First-principles data

Within LAK, Cd3PbSeS3 (Cm, No. 8) (remark: doubtful: it includes the strain energy of another functional's geometry) is found to have a mixing energy relative to PbCd3Se4 and PbCd3S4 in the I-42m structure of 0.419 meV/atom.